* face-centered cubic Rh, (111) facet, 10.9 Å film: GGA-PBEsol density of states within about 0.2 eV of the Fermi energy 1.549 states/eV per atom
* B2 CoGa in Pm-3m, cubic, (110) facet, 8.2 Å film: WC (remark: doubtful: it includes the strain energy of another functional's geometry) surface energy 1.90 J/m2
* Ge4Sn in C2/m, monoclinic: MACE-MPA-0 (machine-learned potential) V/N 25.6 Å³/atom
* AsGaIn4P4 in Cm, monoclinic, Ge_P (site 1 of 4), 1 in 12: LDA (remark: doubtful: it includes the strain energy of another functional's geometry) substitutional energy 1.31 eV
* Cl4K2Pt in P4/mmm, tetragonal, neutral V_K, 28-atom cell, from the pure elements: LDA (remark: doubtful: it includes the strain energy of another functional's geometry) ΔEf 4.31 eV
* SnGeSi4 in Imm2, (010) surface, 4.0 Å film, hydrogen-capped: LDA E_vac − E_VBM 4.94 eV
* hexagonal Na3Sb in P63/mmc, (0001) surface, 9.5 Å film: r²SCAN surface energy 0.30 J/m2
* Ag2GaLi in Fm-3m, cubic, (110) facet, 4.4 Å film: GGA-PBEsol mean distance to the closest neighbouring atom 2.695 Å, geometric slab thickness excluding atomic radii 3.119 Å, minimum distance between any two atoms 2.641 Å
* CoAg in P-6m2, (11-20) surface, 8.0 Å film: PET-OMat-S (machine-learned potential) surface energy 0.85 J/m2
* GeS2, neutral V_Ge in a sheet, 36-atom cell: GGA-PBE calculated largest gap near EF 0.634 eV, calculated ε(lowest unoccupied) − ε(highest occupied) 0.473 eV
* half-Heusler NiSnZr, (110) facet, 8.6 Å film: GGA-PBEsol work function φ 4.01 eV
* NbWSe4 in Cm: PBE+D3(BJ) mean interlayer distance 6.216 Å
* Ga3InSe4 in P2_1/m, monoclinic: PBE+D3(BJ) me* 0.10 m_e
* AgAsO2 in C2, monoclinic, (001) facet, 6.3 Å film: GGA-PBEsol E_vac − E_VBM 5.16 eV
* Na2Re2AsP in P4mm, S substituting for P, under +3% of biaxial strain in the (001) plane, 1 in 4: PET-OMat-S (machine-learned potential) substitutional energy 0.27 eV
* O4SiZn2 phase II, In_Si, 1 in 4: GGA-PBEsol substitutional energy 6.85 eV
* Tl2ClBr in R-3m, (11-20) surface, 4.5 Å film: HSE calculated energy band gap 4.52 eV
* Ag3Cu2Ni3Sn4 in P2/m, monoclinic: GGA-PBE crystal density 8.613 g/cm^3, mean distance to the closest neighbouring atom 2.610 Å, lattice constant a 6.830 Å, b lattice parameter 4.084 Å, lattice constant c 7.805 Å, conventional unit-cell parameter β 102.7 degrees
* AlGaIn2P4 in R3m, rhombohedral, neutral Ga_Al, 32-atom cell: r²SCAN average outward breathing displacement of the defect's nearest neighbours 0.005 Å, maximum host-atom displacement 0.006 Å
* S7SeW4, nanosheet: HSE06@PBE calculated largest gap near EF 2.515 eV, calculated ε(lowest unoccupied) − ε(highest occupied) 2.515 eV
* η2-AlCu in C2/m: GGA-PBEsol minimum distance between any two atoms 2.373 Å
* HfS10Sn4 in C2/m, monoclinic, nanosheet, 1 layer: PBE+D3(BJ) (remark: doubtful: the k-mesh, or the interpolation on it, may be too coarse) mean distance to the closest neighbouring atom 2.565 Å, thickness t measured between outermost atomic centres 3.020 Å, lattice constant a 3.705 Å, b lattice parameter 31.52 Å
* Mg2SeTe3Zn2 in Pmm2, orthorhombic: WC formation energy -0.63 eV/atom
* Cd2SeTe in P3m1, trigonal, (11-20) facet, 6.8 Å film: MS2 E_vac − E_CBM 3.85 eV